Simulation summary

Q: What does a collision-limit estimate on PBE0-D3(BJ) give for the gas-phase reaction TiEtCl3 → TiCl3 + Et (remark: not checked against measurements)?
A: The log10 of an upper bound on the high-pressure rate constant in s⁻¹ (200 °C) is -2.8, the log10 of an upper bound on the high-pressure rate constant in s⁻¹ (300 °C) is 1.0 and the log10 of an upper bound on the high-pressure rate constant in s⁻¹ (400 °C) is 3.7.

Task: estimate the a collision-limit estimate on PBE0-D3(BJ) result for the gas-phase reaction ReCp(CO)2(NCMe) → ReCp(CO)(NCMe) + CO (NCMe: acetonitrile) (remark: not checked against measurements; a ground state's spin is unsure).
Answer: log10 of an upper bound on the high-pressure rate constant in s⁻¹ (200 °C) -14.4, log10 of an upper bound on the high-pressure rate constant in s⁻¹ (300 °C) -8.7 and log10 of an upper bound on the high-pressure rate constant in s⁻¹ (400 °C) -4.7

Task: estimate the a collision-limit estimate on CCSD(T)//PBE0-D3(BJ) result for the gas-phase reaction SnH3Cl → SnH3 + Cl (remark: not checked against measurements).
Answer: log10 of an upper bound on the high-pressure rate constant in s⁻¹ (200 °C) -25.5, log10 of an upper bound on the high-pressure rate constant in s⁻¹ (300 °C) -18.2 and log10 of an upper bound on the high-pressure rate constant in s⁻¹ (400 °C) -13.1

Task: estimate the a collision-limit estimate on CCSD(T)//PBE0-D3(BJ) result for the gas-phase reaction Ag(OH) → Ag + OH (remark: not checked against measurements).
Answer: log10 of an upper bound on the high-pressure rate constant in s⁻¹ (200 °C) -10.5, log10 of an upper bound on the high-pressure rate constant in s⁻¹ (300 °C) -6.0 and log10 of an upper bound on the high-pressure rate constant in s⁻¹ (400 °C) -2.8

Q: What does a collision-limit estimate on ωB97M(2)//PBE0-D3(BJ) give for the gas-phase reaction InBr3(py) → InBr3 + pyridine (py: pyridine) (remark: not checked against measurements)?
A: The log10 of an upper bound on the high-pressure rate constant in s⁻¹ (200 °C) is 3.4, the log10 of an upper bound on the high-pressure rate constant in s⁻¹ (300 °C) is 6.0 and the log10 of an upper bound on the high-pressure rate constant in s⁻¹ (400 °C) is 7.8.

Q: What does a collision-limit estimate on ωB97M(2)//PBE0-D3(BJ) give for the gas-phase reaction Zr(OtBu)4 → Zr(OtBu)3 + OtBu (remark: not checked against measurements)?
A: The log10 of an upper bound on the high-pressure rate constant in s⁻¹ (200 °C) is -34.0, the log10 of an upper bound on the high-pressure rate constant in s⁻¹ (300 °C) is -24.6 and the log10 of an upper bound on the high-pressure rate constant in s⁻¹ (400 °C) is -17.9.

Task: estimate the a collision-limit estimate on PBE0-D3(BJ) result for the gas-phase reaction [V(NHMe)4]2 → 2 V(NHMe)4 (remark: not checked against measurements; a ground state's spin is unsure; at the collision or kT/h limit).
Answer: log10 of an upper bound on the high-pressure rate constant in s⁻¹ (200 °C) 13.0

Q: What does a collision-limit estimate on PBE0-D3(BJ) give for the gas-phase reaction AsEt2 → AsEt + Et (remark: not checked against measurements)?
A: The log10 of an upper bound on the high-pressure rate constant in s⁻¹ (200 °C) is -6.2, the log10 of an upper bound on the high-pressure rate constant in s⁻¹ (300 °C) is -1.6 and the log10 of an upper bound on the high-pressure rate constant in s⁻¹ (400 °C) is 1.6.

Q: What does a collision-limit estimate on ωB97M(2)//PBE0-D3(BJ) give for the gas-phase reaction SiH3(iBu) → SiH3 + iBu (remark: not checked against measurements)?
A: The log10 of an upper bound on the high-pressure rate constant in s⁻¹ (200 °C) is -20.9, the log10 of an upper bound on the high-pressure rate constant in s⁻¹ (300 °C) is -13.9 and the log10 of an upper bound on the high-pressure rate constant in s⁻¹ (400 °C) is -9.0.

Task: estimate the a collision-limit estimate on ωB97M(2)//PBE0-D3(BJ) result for the gas-phase reaction Y(acac)3 → Y(acac)2 + acac (acac: acetylacetonato) (remark: not checked against measurements; the functionals disagree widely).
Answer: log10 of an upper bound on the high-pressure rate constant in s⁻¹ (200 °C) -39.2, log10 of an upper bound on the high-pressure rate constant in s⁻¹ (300 °C) -28.7 and log10 of an upper bound on the high-pressure rate constant in s⁻¹ (400 °C) -21.3

Q: What does a collision-limit estimate on r2SCAN-D4//PBE0-D3(BJ) give for the gas-phase reaction AlEt2 → AlEt + Et (remark: not checked against measurements)?
A: The log10 of an upper bound on the high-pressure rate constant in s⁻¹ (200 °C) is -0.1, the log10 of an upper bound on the high-pressure rate constant in s⁻¹ (300 °C) is 3.3 and the log10 of an upper bound on the high-pressure rate constant in s⁻¹ (400 °C) is 5.7.

Task: estimate the a collision-limit estimate on CCSD(T)//PBE0-D3(BJ) result for the gas-phase reaction SeMePh → SeMe + Ph (remark: not checked against measurements).
Answer: log10 of an upper bound on the high-pressure rate constant in s⁻¹ (200 °C) -15.7, log10 of an upper bound on the high-pressure rate constant in s⁻¹ (300 °C) -9.7 and log10 of an upper bound on the high-pressure rate constant in s⁻¹ (400 °C) -5.5

Task: estimate the a collision-limit estimate on ωB97M-V//PBE0-D3(BJ) result for the gas-phase reaction BMe(NMe2)2 → BMe(NMe2) + NMe2 (remark: not checked against measurements).
Answer: log10 of an upper bound on the high-pressure rate constant in s⁻¹ (200 °C) -30.5, log10 of an upper bound on the high-pressure rate constant in s⁻¹ (300 °C) -21.7 and log10 of an upper bound on the high-pressure rate constant in s⁻¹ (400 °C) -15.5

Q: What does a collision-limit estimate on ωB97M-V//PBE0-D3(BJ) give for the gas-phase reaction GaF3(PH3) → GaF3 + PH3 (remark: not checked against measurements)?
A: The log10 of an upper bound on the high-pressure rate constant in s⁻¹ (200 °C) is 7.9, the log10 of an upper bound on the high-pressure rate constant in s⁻¹ (300 °C) is 9.5 and the log10 of an upper bound on the high-pressure rate constant in s⁻¹ (400 °C) is 10.6.

Q: What does a collision-limit estimate on ωB97M(2)//PBE0-D3(BJ) give for the gas-phase reaction GaH2Br → GaHBr + H (remark: not checked against measurements)?
A: The log10 of an upper bound on the high-pressure rate constant in s⁻¹ (200 °C) is -19.2, the log10 of an upper bound on the high-pressure rate constant in s⁻¹ (300 °C) is -12.9 and the log10 of an upper bound on the high-pressure rate constant in s⁻¹ (400 °C) is -8.5.

Task: estimate the a collision-limit estimate on r2SCAN-D4//PBE0-D3(BJ) result for the gas-phase reaction Fe(tfac)2 → Fe(tfac) + tfac (tfac: trifluoroacetylacetonato) (remark: not checked against measurements; a ground state's spin is unsure).
Answer: log10 of an upper bound on the high-pressure rate constant in s⁻¹ (200 °C) -35.3, log10 of an upper bound on the high-pressure rate constant in s⁻¹ (300 °C) -25.5 and log10 of an upper bound on the high-pressure rate constant in s⁻¹ (400 °C) -18.6

Q: What does a collision-limit estimate on CCSD(T)//PBE0-D3(BJ) give for the gas-phase reaction SiCl3(OtBu) → SiCl2(OtBu) + Cl (remark: not checked against measurements)?
A: The log10 of an upper bound on the high-pressure rate constant in s⁻¹ (200 °C) is -33.9, the log10 of an upper bound on the high-pressure rate constant in s⁻¹ (300 °C) is -25.0 and the log10 of an upper bound on the high-pressure rate constant in s⁻¹ (400 °C) is -18.7.

Q: What does a collision-limit estimate on ωB97M(2)//PBE0-D3(BJ) give for the gas-phase reaction Ti(NEt2)4 → Ti(NEt2)3 + NEt2 (remark: not checked against measurements)?
A: The log10 of an upper bound on the high-pressure rate constant in s⁻¹ (200 °C) is -16.0, the log10 of an upper bound on the high-pressure rate constant in s⁻¹ (300 °C) is -9.6 and the log10 of an upper bound on the high-pressure rate constant in s⁻¹ (400 °C) is -5.1.

Task: estimate the a collision-limit estimate on ωB97M-V//PBE0-D3(BJ) result for the gas-phase reaction AsH2(OH) → AsH2 + OH (remark: not checked against measurements).
Answer: log10 of an upper bound on the high-pressure rate constant in s⁻¹ (200 °C) -17.6, log10 of an upper bound on the high-pressure rate constant in s⁻¹ (300 °C) -11.5 and log10 of an upper bound on the high-pressure rate constant in s⁻¹ (400 °C) -7.2

Q: What does a collision-limit estimate on ωB97M(2)//PBE0-D3(BJ) give for the gas-phase reaction Pb(NEtMe)4 → Pb(NEtMe)3 + NEtMe (remark: not checked against measurements)?
A: The log10 of an upper bound on the high-pressure rate constant in s⁻¹ (200 °C) is 7.6, the log10 of an upper bound on the high-pressure rate constant in s⁻¹ (300 °C) is 10.0 and the log10 of an upper bound on the high-pressure rate constant in s⁻¹ (400 °C) is 11.7.

Q: What does a collision-limit estimate on PBE0-D3(BJ) give for the gas-phase reaction Cu(NEt2) → Cu + NEt2 (remark: not checked against measurements)?
A: The log10 of an upper bound on the high-pressure rate constant in s⁻¹ (200 °C) is -3.0, the log10 of an upper bound on the high-pressure rate constant in s⁻¹ (300 °C) is 0.4 and the log10 of an upper bound on the high-pressure rate constant in s⁻¹ (400 °C) is 2.7.

Q: What does a collision-limit estimate on ωB97M-V//PBE0-D3(BJ) give for the gas-phase reaction GeEt3 → GeEt2 + Et (remark: not checked against measurements)?
A: The log10 of an upper bound on the high-pressure rate constant in s⁻¹ (200 °C) is -0.9, the log10 of an upper bound on the high-pressure rate constant in s⁻¹ (300 °C) is 2.7 and the log10 of an upper bound on the high-pressure rate constant in s⁻¹ (400 °C) is 5.3.

Task: estimate the a collision-limit estimate on r2SCAN-D4//PBE0-D3(BJ) result for the gas-phase reaction Fe(acnac)2 → Fe(acnac) + acnac (acnac: 4-methylamino-3-penten-2-onato) (remark: not checked against measurements; a ground state's spin is unsure).
Answer: log10 of an upper bound on the high-pressure rate constant in s⁻¹ (200 °C) -30.4, log10 of an upper bound on the high-pressure rate constant in s⁻¹ (300 °C) -21.5 and log10 of an upper bound on the high-pressure rate constant in s⁻¹ (400 °C) -15.3

Task: estimate the a collision-limit estimate on PBE0-D3(BJ) result for the gas-phase reaction PbEt2 → PbEt + Et (remark: not checked against measurements).
Answer: log10 of an upper bound on the high-pressure rate constant in s⁻¹ (200 °C) 2.3, log10 of an upper bound on the high-pressure rate constant in s⁻¹ (300 °C) 5.3 and log10 of an upper bound on the high-pressure rate constant in s⁻¹ (400 °C) 7.5

Q: What does a collision-limit estimate on CCSD(T)//PBE0-D3(BJ) give for the gas-phase reaction InMe2(OSiH3) → InMe2 + OSiH3 (remark: not checked against measurements)?
A: The log10 of an upper bound on the high-pressure rate constant in s⁻¹ (200 °C) is -28.9, the log10 of an upper bound on the high-pressure rate constant in s⁻¹ (300 °C) is -20.6 and the log10 of an upper bound on the high-pressure rate constant in s⁻¹ (400 °C) is -14.8.

Task: estimate the a collision-limit estimate on PBE0-D3(BJ) result for the gas-phase reaction [Cd(OH)2]2 → 2 Cd(OH)2 (remark: not checked against measurements; a structure keeps a stray imaginary mode).
Answer: log10 of an upper bound on the high-pressure rate constant in s⁻¹ (200 °C) 3.1, log10 of an upper bound on the high-pressure rate constant in s⁻¹ (300 °C) 5.6 and log10 of an upper bound on the high-pressure rate constant in s⁻¹ (400 °C) 7.4

Q: What does a collision-limit estimate on r2SCAN-D4//PBE0-D3(BJ) give for the gas-phase reaction GeF4(NHMe2) → GeF4 + HNMe2 (remark: not checked against measurements)?
A: The log10 of an upper bound on the high-pressure rate constant in s⁻¹ (200 °C) is 7.4, the log10 of an upper bound on the high-pressure rate constant in s⁻¹ (300 °C) is 9.3 and the log10 of an upper bound on the high-pressure rate constant in s⁻¹ (400 °C) is 10.6.

Task: estimate the a collision-limit estimate on r2SCAN-D4//PBE0-D3(BJ) result for the gas-phase reaction W(vinyl)F5 → WF5 + vinyl (remark: not checked against measurements).
Answer: log10 of an upper bound on the high-pressure rate constant in s⁻¹ (200 °C) -7.6, log10 of an upper bound on the high-pressure rate constant in s⁻¹ (300 °C) -2.8 and log10 of an upper bound on the high-pressure rate constant in s⁻¹ (400 °C) 0.5

Task: estimate the a collision-limit estimate on CCSD(T)//PBE0-D3(BJ) result for the gas-phase reaction MoOF4 → MoF4 + O (remark: not checked against measurements).
Answer: log10 of an upper bound on the high-pressure rate constant in s⁻¹ (200 °C) -44.7, log10 of an upper bound on the high-pressure rate constant in s⁻¹ (300 °C) -33.7 and log10 of an upper bound on the high-pressure rate constant in s⁻¹ (400 °C) -26.0

Q: What does a collision-limit estimate on ωB97M-V//PBE0-D3(BJ) give for the gas-phase reaction SbMe2(NEt2) → SbMe2 + NEt2 (remark: not checked against measurements)?
A: The log10 of an upper bound on the high-pressure rate constant in s⁻¹ (200 °C) is -4.1, the log10 of an upper bound on the high-pressure rate constant in s⁻¹ (300 °C) is 0.0 and the log10 of an upper bound on the high-pressure rate constant in s⁻¹ (400 °C) is 2.8.

Task: estimate the a collision-limit estimate on CCSD(T)//PBE0-D3(BJ) result for the gas-phase reaction [GaH2(NEtMe)]2 → 2 GaH2(NEtMe) (remark: not checked against measurements).
Answer: log10 of an upper bound on the high-pressure rate constant in s⁻¹ (200 °C) -0.9, log10 of an upper bound on the high-pressure rate constant in s⁻¹ (300 °C) 2.9 and log10 of an upper bound on the high-pressure rate constant in s⁻¹ (400 °C) 5.5

Task: estimate the a collision-limit estimate on PBE0-D3(BJ) result for the gas-phase reaction Nb(OiPr)5 → Nb(OiPr)4 + OiPr (remark: not checked against measurements).
Answer: log10 of an upper bound on the high-pressure rate constant in s⁻¹ (200 °C) -19.8, log10 of an upper bound on the high-pressure rate constant in s⁻¹ (300 °C) -12.7 and log10 of an upper bound on the high-pressure rate constant in s⁻¹ (400 °C) -7.7